Formula	Symmetry	Case	Functional	Remark	Result
CaPdCd	Pnma	r2SCAN structure, axes b < a < c	r2SCAN	-	resistivity–mean free path product for transport along a, constant-λ approximation 17.2 ×10⁻¹⁶ Ω m²; resistivity–mean free path product for transport along b, constant-λ approximation 14.4 ×10⁻¹⁶ Ω m²; c-axis ρ₀λ figure of merit in the constant-mean-free-path approximation 15.3 ×10⁻¹⁶ Ω m²; constant-mean-free-path ρλ (harmonic mean over the three principal axes) 15.6 ×10⁻¹⁶ Ω m²
HfCu₂P₂	P-3m1	r2SCAN structure	HSE06	-	resistivity–mean free path product for transport along a, constant-λ approximation 66.9 ×10⁻¹⁶ Ω m²; c-axis ρ₀λ figure of merit in the constant-mean-free-path approximation 44.8 ×10⁻¹⁶ Ω m²; constant-mean-free-path ρλ (harmonic mean over the three principal axes) 57.4 ×10⁻¹⁶ Ω m²
δ-Ni2Al3	P-3m1	r2SCAN structure	LAK	-	resistivity–mean free path product for transport along a, constant-λ approximation 12.6 ×10⁻¹⁶ Ω m²; c-axis ρ₀λ figure of merit in the constant-mean-free-path approximation 21.5 ×10⁻¹⁶ Ω m²; constant-mean-free-path ρλ (harmonic mean over the three principal axes) 14.7 ×10⁻¹⁶ Ω m²
PbTaS₂	P6₃/mmc	r2SCAN structure	r2SCAN	-	resistivity–mean free path product for transport along a, constant-λ approximation 16.7 ×10⁻¹⁶ Ω m²; c-axis ρ₀λ figure of merit in the constant-mean-free-path approximation 47.9 ×10⁻¹⁶ Ω m²; constant-mean-free-path ρλ (harmonic mean over the three principal axes) 21.3 ×10⁻¹⁶ Ω m²
tetragonal hafnium(II) hydride	-	r2SCAN structure	r2SCAN	-	resistivity–mean free path product for transport along a, constant-λ approximation 19.0 ×10⁻¹⁶ Ω m²; c-axis ρ₀λ figure of merit in the constant-mean-free-path approximation 18.1 ×10⁻¹⁶ Ω m²; constant-mean-free-path ρλ (harmonic mean over the three principal axes) 18.7 ×10⁻¹⁶ Ω m²
Li2AgIn	F-43m	-	LAK	not checked against measurements	resistivity–mean free path product, constant-λ approximation 9.67 ×10⁻¹⁶ Ω m²
Ba₃Al₂Sn₂	Immm	r2SCAN structure, axes a < b < c	LAK	-	resistivity–mean free path product for transport along a, constant-λ approximation 31.9 ×10⁻¹⁶ Ω m²; resistivity–mean free path product for transport along b, constant-λ approximation 46.6 ×10⁻¹⁶ Ω m²; c-axis ρ₀λ figure of merit in the constant-mean-free-path approximation 385 ×10⁻¹⁶ Ω m²; constant-mean-free-path ρλ (harmonic mean over the three principal axes) 54.1 ×10⁻¹⁶ Ω m²
BaMg2Sn2	P4/nmm	r2SCAN structure	HSE06	-	resistivity–mean free path product for transport along a, constant-λ approximation 34.4 ×10⁻¹⁶ Ω m²; c-axis ρ₀λ figure of merit in the constant-mean-free-path approximation 681 ×10⁻¹⁶ Ω m²; constant-mean-free-path ρλ (harmonic mean over the three principal axes) 50.3 ×10⁻¹⁶ Ω m²
ScPtSi	Pnma	r2SCAN structure, axes b < a < c	r²SCAN + spin-orbit coupling	-	resistivity–mean free path product for transport along a, constant-λ approximation 30.1 ×10⁻¹⁶ Ω m²; resistivity–mean free path product for transport along b, constant-λ approximation 10.0 ×10⁻¹⁶ Ω m²; c-axis ρ₀λ figure of merit in the constant-mean-free-path approximation 40.8 ×10⁻¹⁶ Ω m²; constant-mean-free-path ρλ (harmonic mean over the three principal axes) 19.1 ×10⁻¹⁶ Ω m²
RuAl₂	I4/mmm	r2SCAN structure	r2SCAN	its Fermi surface is small, so slight doping could change this greatly; it has a gap, or nearly one, in some functional, so may be no metal	resistivity–mean free path product for transport along a, constant-λ approximation 452 ×10⁻¹⁶ Ω m²; c-axis ρ₀λ figure of merit in the constant-mean-free-path approximation 322 ×10⁻¹⁶ Ω m²; constant-mean-free-path ρλ (harmonic mean over the three principal axes) 398 ×10⁻¹⁶ Ω m²
TaPt₃	P2₁/m	r2SCAN structure, axes a < b < c	PBEsol	-	constant-mean-free-path ρλ (harmonic mean over the three principal axes) 27.5 ×10⁻¹⁶ Ω m²
CaZnSn	P6₃/mmc	r2SCAN structure	r2SCAN	-	resistivity–mean free path product for transport along a, constant-λ approximation 94.3 ×10⁻¹⁶ Ω m²; c-axis ρ₀λ figure of merit in the constant-mean-free-path approximation 315 ×10⁻¹⁶ Ω m²; constant-mean-free-path ρλ (harmonic mean over the three principal axes) 123 ×10⁻¹⁶ Ω m²
rock-salt ZrC	Fm-3m	r2SCAN structure	PBEsol	-	resistivity–mean free path product, constant-λ approximation 30.8 ×10⁻¹⁶ Ω m²
tetragonal yttrium dicarbide	I4/mmm	-	PBEsol	not checked against measurements	resistivity–mean free path product for transport along a, constant-λ approximation 11.7 ×10⁻¹⁶ Ω m²; c-axis ρ₀λ figure of merit in the constant-mean-free-path approximation 8.09 ×10⁻¹⁶ Ω m²; direction-averaged ρ₀λ product (constant mean free path approximation) 10.2 ×10⁻¹⁶ Ω m²
Sr₃In₁₁	Immm	r2SCAN structure, axes a < b < c	PBEsol	-	resistivity–mean free path product for transport along a, constant-λ approximation 18.9 ×10⁻¹⁶ Ω m²; resistivity–mean free path product for transport along b, constant-λ approximation 23.1 ×10⁻¹⁶ Ω m²; c-axis ρ₀λ figure of merit in the constant-mean-free-path approximation 21.1 ×10⁻¹⁶ Ω m²; constant-mean-free-path ρλ (harmonic mean over the three principal axes) 20.9 ×10⁻¹⁶ Ω m²
TaNiP₂	Pnma	r2SCAN structure, axes b < a < c	r2SCAN	-	resistivity–mean free path product for transport along a, constant-λ approximation 21.1 ×10⁻¹⁶ Ω m²; resistivity–mean free path product for transport along b, constant-λ approximation 24.6 ×10⁻¹⁶ Ω m²; c-axis ρ₀λ figure of merit in the constant-mean-free-path approximation 35.1 ×10⁻¹⁶ Ω m²; constant-mean-free-path ρλ (harmonic mean over the three principal axes) 25.7 ×10⁻¹⁶ Ω m²